Computed values

Calculations on CaMgS₂ (calcium magnesium sulfide) (R3̄m) with r²SCAN+rVV10 yield a density of 2.66 g/cm3, a ΔE vs. competing phases of 27 meV atom⁻¹ and a cohesive energy of the solid of 4.61 eV per atom.